DFT results

1. FHSr in P4/nmm, No. 129: r2SCAN+SOC energy separation of the spin-split valence bands 0.00 meV, spin-splitting coefficient α$_{VB}$ 0.00 eV Å, CB spin splitting 0.00 meV, spin-splitting parameter α of the conduction band 0.00 eV Å
2. Ba$_{2}$PtSe in R$\bar{3}$m, No. 166: r2SCAN+SOC energy separation of the spin-split valence bands 0.00 meV, spin-splitting coefficient α$_{VB}$ 0.00 eV Å, CB spin splitting 0.00 meV, spin-splitting parameter α of the conduction band 0.00 eV Å
3. Fr2NaTlI6 in Fm-3m: r2SCAN+SOC energy separation of the spin-split valence bands 0.00 meV, spin-splitting coefficient α$_{VB}$ 0.00 eV Å, CB spin splitting 0.00 meV, spin-splitting parameter α of the conduction band 0.00 eV Å
4. Ca2In2S5 in P-3m1: r2SCAN+SOC energy separation of the spin-split valence bands 0.00 meV, spin-splitting coefficient α$_{VB}$ 0.00 eV Å, CB spin splitting 0.00 meV, spin-splitting parameter α of the conduction band 0.00 eV Å
5. Ac2AsH2I in P-3m1: r2SCAN+SOC energy separation of the spin-split valence bands 0.00 meV, spin-splitting coefficient α$_{VB}$ 0.00 eV Å, CB spin splitting 0.00 meV, spin-splitting parameter α of the conduction band 0.00 eV Å
6. CdO$_{3}$Ti in Pmc2$_{1}$, No. 26: r2SCAN+SOC energy separation of the spin-split valence bands 0.00 meV, CB spin splitting 0.00 meV
7. As$_{2}$BaO$_{6}$ in C2/c, No. 15: r2SCAN+SOC energy separation of the spin-split valence bands 0.00 meV, spin-splitting coefficient α$_{VB}$ 0.00 eV Å, CB spin splitting 0.00 meV, spin-splitting parameter α of the conduction band 0.00 eV Å
8. TlBaClF4 in C2/m: r2SCAN+SOC energy separation of the spin-split valence bands 0.00 meV, spin-splitting coefficient α$_{VB}$ 0.00 eV Å, CB spin splitting 0.00 meV, spin-splitting parameter α of the conduction band 0.00 eV Å